{"compound": "fcc Rh(111) / 4 atomic planes of fcc Al(111) / fcc Rh(111) junction", "system": "bottom to top, strain up to 3.2%, close-packed rows parallel, leads aligned", "method": "r²SCAN", "remark": "an idealized interface", "Rh–Al interlayer distance (Rh underneath) [Å]": 1.96, "shortest Rh–Al distance across the interface between the lower Rh and the Al layer [Å]": 2.51}
{"compound": "molybdenum/tantalum/molybdenum junction (all body-centered cubic, (110) interfaces, 4 atomic layers of tantalum)", "system": "bottom-up layer order, up to 3.1% applied strain, close-packed rows parallel", "method": "r²SCAN", "remark": "an idealized interface", "interfacial separation between Ta and the overlying Mo [Å]": 2.27, "closest Ta–Mo contact distance between the Ta and the overlying Mo [Å]": 2.77}
{"compound": "the bcc Mo(110) / 4 atomic planes of rock-salt ZrN(001) / bcc Mo(110) junction", "system": "listed from the bottom up, matched at 6:4:6 surface cells, strained by up to 2%, each crystal's close-packed rows turned from the last one's by 11° then 11°", "method": "r²SCAN", "remark": "an idealized interface", "lower Mo/ZrN interfacial interlayer spacing [Å]": 2.50, "nearest-neighbour Mo–N spacing (minimum) between the underlying Mo and the ZrN [Å]": 2.22, "nearest-neighbour Mo–Zr spacing (minimum) between the underlying Mo and the ZrN [Å]": 2.66}
{"compound": "the fcc Cu(111) / Zr-terminated P6/mmm Zr4Al3(10-10) junction", "system": "listed from the bottom up, matched at 15:3 surface cells, strained by up to 2.5%, each crystal's close-packed rows turned from the last one's by 16°", "method": "r²SCAN", "remark": "an idealized interface", "interface plane spacing, Cu (lower) / Zr4Al3 (upper) [Å]": 0.80, "shortest Cu–Al bond across the interface of lower Cu and upper Zr4Al3 [Å]": 2.37, "shortest Cu–Zr bond across the interface of lower Cu and upper Zr4Al3 [Å]": 2.76}
{"compound": "hcp Ru(0001) / 7 atomic planes of N-terminated rock-salt TiN(111) / fcc Rh(111) junction", "system": "stack listed bottom to top, 9:7:9 surface unit cells, maximum strain 1.4%, twist between close-packed rows of successive crystals 19° then 19°", "method": "r²SCAN", "remark": "an idealized interface", "interface spacing between TiN and the top Rh [Å]": 1.82, "d_min(N-Rh) between the TiN and the top Rh [Å]": 1.99, "d_min(Ti-Rh) between the TiN and the top Rh [Å]": 2.82}
{"compound": "N-terminated rock-salt TiN(111) / CsCl-type RuAl(110) junction", "system": "stacking from bottom to top, 10:6 coincidence cell, strain ≤ 1.2%, close-packed rows rotated by 19° from one crystal to the next", "method": "r²SCAN", "remark": "an idealized interface", "interlayer spacing (between the lower TiN and the upper RuAl) [Å]": 1.66, "shortest N–Al bond length across the TiN(bottom)/RuAl(top) interface [Å]": 1.90, "shortest N–Ru bond length across the TiN(bottom)/RuAl(top) interface [Å]": 1.92, "shortest Ti–Al bond length across the TiN(bottom)/RuAl(top) interface [Å]": 2.89, "shortest Ti–Ru bond length across the TiN(bottom)/RuAl(top) interface [Å]": 2.64}
{"compound": "fcc Ir(111) / 4 atomic planes of fcc Al(111) / fcc Ir(111) junction", "system": "listed from the bottom up, strained by up to 2.5%, close-packed rows parallel, the two leads twinned", "method": "r²SCAN", "remark": "an idealized interface; a layer is distorted or partly rebuilt", "Ir–Al interlayer distance (Ir underneath) [Å]": 2.01, "shortest Ir–Al distance across the interface between the lower Ir and the Al layer [Å]": 2.56}
{"compound": "fcc-Ir(111)/bcc-Mo(110) (4 ML)/fcc-Ir(111) junction", "system": "layers given from bottom to top, coincidence supercell of 15:14:15 surface cells, strain ≤ 1.4%, close-packed directions rotated by 11° then 11° from one crystal to the next, both leads in the same orientation", "method": "r²SCAN", "remark": "an idealized interface", "Ir–Mo interlayer distance (Ir underneath) [Å]": 2.29, "shortest Ir–Mo distance across the interface between the lower Ir and the Mo layer [Å]": 2.49}
{"compound": "hcp Ru(0001) / I4/mmm Pt2Si(112) junction", "system": "listed bottom to top, 15:4 surface-cell match, strain ≤ 1.9%, close-packed rows parallel", "method": "r²SCAN", "remark": "an idealized interface", "interface plane spacing, Ru (lower) / Pt2Si (upper) [Å]": 2.26, "shortest Ru–Si bond across the interface of lower Ru and upper Pt2Si [Å]": 2.49, "shortest Ru–Pt bond across the interface of lower Ru and upper Pt2Si [Å]": 2.66}
{"compound": "hcp Ti(0001) interlayer of 2 atomic planes between fcc Cu(111) leads", "system": "layers given from bottom to top, coincidence supercell of 4:3:4 surface cells, strain ≤ 0.4%, close-packed directions rotated by 30° then 30° from one crystal to the next, leads in twin orientation", "method": "r²SCAN", "remark": "an idealized interface; a lower structure may exist", "interfacial separation between Ti and the overlying Cu [Å]": 2.27, "closest Ti–Cu contact distance between the Ti and the overlying Cu [Å]": 2.49}
{"compound": "fcc Ir(111)–B20 CoSi(001) contact", "system": "stacking from bottom to top, 15:5 coincidence cell, strain ≤ 1%, close-packed rows rotated by 3° from one crystal to the next", "method": "r²SCAN", "remark": "an idealized interface", "interface plane spacing, Ir (lower) / CoSi (upper) [Å]": 2.35, "shortest Ir–Si bond across the interface of lower Ir and upper CoSi [Å]": 2.29, "shortest Ir–Co bond across the interface of lower Ir and upper CoSi [Å]": 2.34}
{"compound": "fcc aluminum (111) junction with a 7-atomic-plane Ti-terminated rock-salt TiN(111) liner", "system": "listed from the bottom up, strained by up to 3.7%, close-packed rows parallel, the two leads twinned", "method": "r²SCAN", "remark": "an idealized interface", "interface spacing between TiN and the top Al [Å]": 2.25, "d_min(N-Al) between the TiN and the top Al [Å]": 3.81, "d_min(Ti-Al) between the TiN and the top Al [Å]": 2.80}
{"compound": "the bcc Mo(110) / 6 atomic planes of rock-salt TiN(001) / bcc Mo(110) junction", "system": "listed from the bottom up, matched at 7:5:7 surface cells, strained by up to 2.6%, each crystal's close-packed rows turned from the last one's by 9° then 9°", "method": "r²SCAN", "remark": "an idealized interface", "lower Mo/TiN interfacial interlayer spacing [Å]": 2.13, "nearest-neighbour Mo–N spacing (minimum) between the underlying Mo and the TiN [Å]": 2.12, "nearest-neighbour Mo–Ti spacing (minimum) between the underlying Mo and the TiN [Å]": 2.55}
{"compound": "the fcc Cu(111) / C2/m Al8Mo3(010) junction", "system": "listed from the bottom up, matched at 16:1 surface cells, strained by up to 2.9%, each crystal's close-packed rows turned from the last one's by 1°", "method": "r²SCAN", "remark": "an idealized interface", "interface plane spacing, Cu (lower) / Al8Mo3 (upper) [Å]": 2.15, "shortest Cu–Al bond across the interface of lower Cu and upper Al8Mo3 [Å]": 2.37, "shortest Cu–Mo bond across the interface of lower Cu and upper Al8Mo3 [Å]": 2.54}
{"compound": "Al-terminated θ-CuAl2(110) / one sheet of graphene / Al-terminated θ-CuAl2(110) junction", "system": "layers from the bottom up, 1:4:1 surface unit cells, at most 1.3% strain, close-packed rows turned 28° then 28° layer by layer, zigzag rows for the sheet", "method": "r²SCAN+rVV10", "remark": "an idealized interface", "interlayer spacing (between the lower CuAl2 and the graphene) [Å]": 3.19, "shortest Al-C distance (between the lower CuAl2 and the graphene) [Å]": 3.18, "shortest Cu-C distance (between the lower CuAl2 and the graphene) [Å]": 3.65}
{"compound": "the D023 Al3Zr(114) / 4 atomic planes of hcp Ru(0001) / D023 Al3Zr(114) junction", "system": "listed from the bottom up, matched at 2:18:2 surface cells, strained by up to 3%, close-packed rows parallel, the two leads aligned", "method": "r²SCAN", "remark": "an idealized interface; a lower structure may exist", "interlayer spacing (between the lower Al3Zr and the Ru) [Å]": 2.17, "shortest Al–Ru bond length across the Al3Zr(bottom)/Ru interface [Å]": 2.52, "shortest Zr–Ru bond length across the Al3Zr(bottom)/Ru interface [Å]": 2.69}
{"compound": "the hcp Ru(0001) / 1 atomic plane of bcc Ta(110) / hcp Ru(0001) junction", "system": "listed from the bottom up, matched at 11:9:11 surface cells, strained by up to 0.1%, each crystal's close-packed rows turned from the last one's by 5° then 5°", "method": "r²SCAN", "remark": "an idealized interface", "interfacial separation between Ta and the overlying Ru [Å]": 2.24, "closest Ta–Ru contact distance between the Ta and the overlying Ru [Å]": 2.56}
{"compound": "the hcp Ru(0001) / ThSi2-type LaSi2(100) junction", "system": "listed from the bottom up, matched at 30:3 surface cells, strained by up to 1.5%, each crystal's close-packed rows turned from the last one's by 26°", "method": "r²SCAN", "remark": "an idealized interface", "interface plane spacing, Ru (lower) / LaSi2 (upper) [Å]": 2.19, "shortest Ru–Si bond across the interface of lower Ru and upper LaSi2 [Å]": 2.34, "shortest Ru–La bond across the interface of lower Ru and upper LaSi2 [Å]": 2.55}
{"compound": "hcp Ru(0001) / I4/mmm Al4Ca(100) junction", "system": "stacking from bottom to top, 29:4 coincidence cell, strain ≤ 2.2%, close-packed rows rotated by 9° from one crystal to the next", "method": "r²SCAN", "remark": "an idealized interface", "interface plane spacing, Ru (lower) / Al4Ca (upper) [Å]": 2.17, "shortest Ru–Al bond across the interface of lower Ru and upper Al4Ca [Å]": 2.41, "shortest Ru–Ca bond across the interface of lower Ru and upper Al4Ca [Å]": 2.84}
{"compound": "Re(0001) (A3)/Cu(111) (A1) heterojunction", "system": "stacking from bottom to top, 13:16 coincidence cell, strain ≤ 0.8%, close-packed rows rotated by 14° from one crystal to the next", "method": "r²SCAN", "remark": "an idealized interface", "out-of-plane layer separation Δz across the Cu-on-Re interface [Å]": 2.29, "closest Re–Cu contact between the rhenium below and the copper above [Å]": 2.51}
{"compound": "fcc copper(111) / fcc iridium(111)", "system": "stacking from bottom to top, 16:13 coincidence cell, strain ≤ 1.6%, close-packed rows rotated by 14° from one crystal to the next", "method": "r²SCAN", "remark": "an idealized interface", "out-of-plane layer separation Δz across the Ir-on-Cu interface [Å]": 2.26, "closest Cu–Ir contact between the copper below and the iridium above [Å]": 2.46}
{"compound": "the fcc Cu(111) / 11 atomic planes of N-terminated rock-salt TiN(111) / fcc Cu(111) junction", "system": "listed from the bottom up, matched at 13:9:13 surface cells, strained by up to 1%, each crystal's close-packed rows turned from the last one's by 14° then 14°, the two leads aligned", "method": "r²SCAN", "remark": "an idealized interface", "interface spacing between TiN and the top Cu [Å]": 1.76, "d_min(N-Cu) between the TiN and the top Cu [Å]": 1.91, "d_min(Ti-Cu) between the TiN and the top Cu [Å]": 2.78}
{"compound": "C54 TiSi2(001) / one sheet of h-BN / C54 TiSi2(001) junction", "system": "listed from the bottom up, matched at 1:4:1 surface cells, strained by up to 2.8%, each crystal's close-packed rows turned from the last one's by 29° then 29°, with a the shortest axis and c the longest, taking the sheet's zigzag rows", "method": "r²SCAN+rVV10", "remark": "an idealized interface", "interlayer spacing (between the h-BN and the upper TiSi2) [Å]": 2.98, "shortest B-Si distance (between the h-BN and the upper TiSi2) [Å]": 3.06, "shortest B-Ti distance (between the h-BN and the upper TiSi2) [Å]": 3.22, "shortest N-Si distance (between the h-BN and the upper TiSi2) [Å]": 3.33, "shortest N-Ti distance (between the h-BN and the upper TiSi2) [Å]": 2.63}
{"compound": "the fcc Ir(111) / 7 atomic planes of Ta-terminated WC-type TaN(0001) / fcc Ir(111) junction", "system": "listed from the bottom up, matched at 16:13:16 surface cells, strained by up to 1.8%, each crystal's close-packed rows turned from the last one's by 14° then 14°, the two leads twinned", "method": "r²SCAN", "remark": "an idealized interface", "lower Ir/TaN interfacial interlayer spacing [Å]": 2.28, "nearest-neighbour Ir–N spacing (minimum) between the underlying Ir and the TaN [Å]": 3.65, "nearest-neighbour Ir–Ta spacing (minimum) between the underlying Ir and the TaN [Å]": 2.51}